Computed values

- Sr2TiO4(001) covered by NiAl(110): r²SCAN+rVV10 (remark: this method failed a lab check: work of separation) work of separation 1.09 J/m²
- Ta host with Ag solute at T = 400 K: DFT-r2SCAN free energy of segregation to grain boundaries -0.470 eV, segregation energy at the deepest site -0.411 eV, volume added per dissolved atom -1.302 Å³